| crystal | system | theory | remark | removal energy at the easiest site found, with any ligands taken from the surface [eV] |
|---|---|---|---|---|
| Si(100)-(2×1):H with one H on each dimer atom | removal of one surface atom as SiH(g), 1.18 nm² slab cell | RPBE//r²SCAN+rVV10 | not checked against measurements; an upper bound | 6.04 |
| initially clean NiAl(110) after adsorption of 8.7 Br atoms per nm² | removal of one surface atom as NiBr2(g), 0.92 nm² slab cell | RPBE//r²SCAN+rVV10 | not checked against measurements; an upper bound | 2.37 |
| rearranged form of bare β-Si3N4(0001), after replacing 5.3 N per nm² by 3 F each | removal of one surface atom as SiF4(g), 1.50 nm² cell | rev-vdW-DF2//r²SCAN+rVV10 | not checked against measurements; a rebuilt layer, which a real surface needn't reach; an upper bound | 1.43 |
| initially bare CoSi2(111), ending in a Si-Co-Si trilayer, after adsorbing 16.4 F per nm² | removal of one surface atom as SiF4(g), 1.10 nm² slab cell | RPBE//r²SCAN+rVV10 | not checked against measurements; a rebuilt layer, which a real surface needn't reach; an upper bound; r2SCAN+rVV10's magnetism here may be an artefact | -0.55 |
| initially bare Ru(0001), after adsorbing 7.9 O per nm² | removal of one surface atom as RuO3(g), 0.76 nm² cell | rev-vdW-DF2//r²SCAN+rVV10 | not checked against measurements; an upper bound | 8.24 |
| initially bare Al(110), after adsorbing 2.2 N per nm² | removal of one surface atom as Al(g), 0.90 nm² cell | RPBE//r²SCAN+rVV10 | not checked against measurements; a rebuilt layer, which a real surface needn't reach; an upper bound | 3.32 |
| Pd (110) surface, no adsorbates | removal of one surface atom as Pd(g), 0.86 nm² slab cell | RPBE//r²SCAN+rVV10 | not checked against measurements; an upper bound; its electronic state is in doubt; r2SCAN+rVV10's magnetism here may be an artefact | 3.22 |
| GaN(101̄0), starting from the clean surface, with 1.0 N per nm² each exchanged for 3 Cl | removal of one surface atom as GaCl3(g), 0.99 nm² slab cell | HSE06//r²SCAN+rVV10 | not checked against measurements; an upper bound | 4.93 |
| initially bare MgO(100), after adsorbing 5.7 HBr per nm² | removal of one surface atom as MgBr2(g), 1.41 nm² cell | HSE06//r²SCAN+rVV10 | not checked against measurements; a rebuilt layer, which a real surface needn't reach; an upper bound | 2.05 |
| restructured bare (010) surface of β-Ga₂O₃ following adsorption of 5.1 molecules of HF per square nanometer | removal of one surface atom as GaF3(g), 1.37 nm² slab cell | r²SCAN+rVV10 | not checked against measurements; a rebuilt layer, which a real surface needn't reach; an upper bound | 5.13 |
| rearranged OH-bearing amorphous SiO₂ surface at an adsorbed HF coverage of 2.8 nm⁻² | removal of one surface atom as SiF4(g), 1.45 nm² slab cell | HSE06//r²SCAN+rVV10 | not checked against measurements; a rebuilt layer, which a real surface needn't reach; an upper bound; one patch of a glass that a learned potential made | 10.35 |
| fluorinated rutile SnO2(110), with 4.7 terminal F and 4.7 bridging F per nm², after adsorbing 6.2 HF per nm² | removal of one surface atom as SnF4(g), 1.29 nm² cell | HSE06//r²SCAN+rVV10 | not checked against measurements; a rebuilt layer, which a real surface needn't reach; an upper bound; sensitive to the slab's thickness | 1.67 |
| initially bare Mo(100), after adsorbing 7.6 F per nm² | removal of one surface atom as MoF6(g), 0.79 nm² cell | rev-vdW-DF2//r²SCAN+rVV10 | not checked against measurements; an upper bound; r2SCAN+rVV10's magnetism here may be an artefact | 8.63 |
| initially bare Cu(100), after adsorbing 15.8 Cl per nm² | removal of one surface atom as Cu(g), 1.01 nm² cell | r²SCAN+rVV10 | not checked against measurements; a rebuilt layer, which a real surface needn't reach; an upper bound | 3.92 |
| H-covered Ge(100) at 12.5 H atoms/nm², starting from the clean p(2×2) buckled-dimer surface | removal of one surface atom as GeH4(g), 1.28 nm² slab cell | rev-vdW-DF2//r²SCAN+rVV10 | not checked against measurements; a rebuilt layer, which a real surface needn't reach; an upper bound | 0.88 |
| initially bare bixbyite In2O3(111), after adsorbing 5.1 HCl per nm² | removal of one surface atom as H2O(g), 1.78 nm² cell | r²SCAN+rVV10 | not checked against measurements; a rebuilt layer, which a real surface needn't reach; an upper bound | 0.97 |